Calculated properties

subsurface interstitial N under the Si-terminated hexagonal MoSi2(10-11) surface, N adlayer at 9.8 at./nm² (7 at./cell), most weakly held atom buried at its energetically preferred site 2.15–4.3 Å down, rest of the layer still on the surface | RPBE on rescaled rev-vdW-DF2 geometries (remark: the same calculation in rev-vdW-DF2 missed its lab check on pure metals; the layer reconstructs the surface, and other reconstructions may be lower; a whole plane shifted sideways, so it may depend on the slab's size) | energy difference ΔE with respect to N at the surface adsorption site 2.36 eV